Calculated properties

[WC] WRuIr2 in I4/mmm: calculated energy band gap = 0.00 eV
[r2SCANh] MgZn4S3Te2 in I-4m2, on the lattice of MgCd4S3Te2: calculated energy band gap = 1.76 eV